* In-Ga-Zn oxide (amorphous, 3:1:1 metal atomic ratio), O atom (bonded to 3 In and 1 Ga; 3.73 Å from the defect) at an O vacancy with one H 2.9 Å away (charge -1; as H on metal; the missing O was bonded to 2 In, 1 Ga and 1 Zn; the metals nearest to the vacant site are Ga at 1.4 Å, In at 2.0 Å, In at 2.2 Å, Zn at 2.4 Å and Ga at 3.2 Å): r2SCAN (remark: such values missed their lab check; a learned potential made the glass; the structure isn't a minimum in HSE06; it may ionize in a larger cell; metals trap two of the electrons, and in HSE06 such forms are almost never as stable as charge +1) ¹⁷O C_Q -2.22 MHz, asymmetry ηQ of the quadrupole coupling tensor 0.69
* In-Ga-Zn oxide (amorphous, 1:3:6 metal atomic ratio), O atom (bonded to 1 Ga and 3 Zn; 3.73 Å from the defect) at interstitial H (charge -1; as a hydroxyl; nearest metals Zn at 2.6 Å, Zn at 2.7 Å, Zn at 2.9 Å, Ga at 3.0 Å and In at 3.2 Å): r2SCAN (remark: such values missed their lab check; a learned potential made the glass; it may ionize in a larger cell; metals trap two of the electrons, and in HSE06 such forms are almost never as stable as charge +1) ¹⁷O C_Q 3.14 MHz, asymmetry ηQ of the quadrupole coupling tensor 0.25
* amorphous ternary oxide containing gallium and zinc in a mole ratio of 1 to 5, O atom (of a hydroxyl; neighbours Zn at 1.97 Å (which has 4 O), Zn at 2.04 Å (4 O), Zn at 2.12 Å (5 O); H at 0.987 Å; 0.99 Å from the defect) at interstitial H (charge +1; as a hydroxyl; nearest metals Zn at 2.4 Å, Zn at 2.4 Å, Zn at 2.5 Å, Zn at 2.5 Å and Zn at 2.7 Å): r2SCAN (remark: such values missed their lab check; a learned potential made the glass) ¹⁷O C_Q -5.15 MHz, asymmetry ηQ of the quadrupole coupling tensor 0.21
* In-Ga-Zn oxide (amorphous, 1:4:1 metal atomic ratio), O atom (bonded to 1 In and 2 Ga; 1.81 Å from the defect) at an O vacancy (charge 0; the missing O was bonded to 3 Ga; nearest metals Ga at 2.2 Å, Ga at 2.3 Å, Ga at 2.3 Å, Zn at 2.8 Å and Ga at 3.1 Å): HSE06 on r2SCAN geometries (remark: such values missed their lab check; a learned potential made the glass; includes a lasting rearrangement of the glass; the sign means little, as η is near 1) ¹⁷O C_Q -4.57 MHz